Simulation summary

Crystal & Space group & System & Theory & Remark & Result \\
\hline
ordered WSe1.5Te0.5 & P3m1 & neutral selenium vacancy (VSe) (site 3 of 6), 36-site supercell, all Δμ = 0 relative to the elemental phases & r2SCAN+rVV10 & - & defect formation energy 3.56 eV \\
Li2TlCl3 & - & film with its surfaces parallel to the (010) planes, ≈8-Å-thick layer with the outermost Tl substituted by In, indices in the ordered crystal's lattice basis & TASK & - & calculated minimum direct energy gap 4.697 eV \\
Y2NiGe & P2_1/m & - & DFT-r2SCAN & - & density of states N(E) averaged over approximately EF ± 0.2 eV 0.337 states/eV per atom \\
TaWMo2Se8 & Imm2 & aluminum atom occupying a molybdenum lattice site (AlMo), 1 in every 4 substituted & r2SCAN+D3(BJ) & doubtful: the cells may differ in a second way, such as a distortion that only some of them made, so their differences needn't come from the stated change & density of states N(E) averaged over approximately EF ± 0.4 eV 0.478 states/eV per atom \\
Co3Ni2ZnSi9 & C2/c & two solute atoms far from each other & DFT-r2SCAN & - & shortest Zn–Zn distance 4.711 Å \\
CaGa2SiN4 & I-42m & - & DFT-r2SCAN & - & enthalpy of formation -0.93 eV atom⁻¹ \\
HfTi2N3 & P-1 & neutral Ti vacancy (site 2 of 2), 24-atom cell, from the pure elements & DFT-PBEsol & - & defect formation energy 3.63 eV \\
InAlAsSb & R3m & (11-20) surface, 6.5 Å film & DFT-r2SCAN & - & ionization energy 5.16 eV \\
NaO & Immm & (010) surface, 19.4 Å film & DFT-r2SCAN & - & γ_surf 0.58 J/m² \\
FePt2Ni & P4mm & Mn substituting for Fe, 1 in 8 & DFT-r2SCAN & - & spin polarisation of the electronic states near the Fermi level -48.06 %; maximum site-projected spin moment 3.878 Bohr magnetons \\
Lu2S2Te & Immm & (010) surface, 13.1 Å film & HISS & doubtful: it includes the strain energy of another functional's geometry & γ_surf 0.45 J/m² \\
Ga5AlP6 & Pmm2 & neutral aluminum-on-phosphorus antisite defect (AlP) (site 2 of 4), 24-site supercell, all Δμ = 0 relative to the elemental phases & DFT (LDA) & doubtful: it includes the strain energy of another functional's geometry & defect formation energy 2.73 eV \\
YIn3Te4 & R-3m & neutral yttrium vacancy (VY), 32-site supercell, all Δμ = 0 relative to the elemental phases & DFT (LDA) & doubtful: it includes the strain energy of another functional's geometry & defect formation energy 3.97 eV \\
Rb2CuVS4 (010) surface & Fddd & 13.2 Å thick & DFT-r2SCAN & - & ionization energy 4.39 eV \\
ordered CdS0.5Se0.5 & I2_12_12_1 & neutral selenium vacancy (VSe) (site 2 of 2), 32-site supercell, all Δμ = 0 relative to the elemental phases & DFT (LDA) & doubtful: it includes the strain energy of another functional's geometry & defect formation energy 3.63 eV \\
RaCa2As2 (11-20) surface & P-3m1 & 7.3 Å thick & DFT-r2SCAN & - & calculated electronic band gap 0.95 eV \\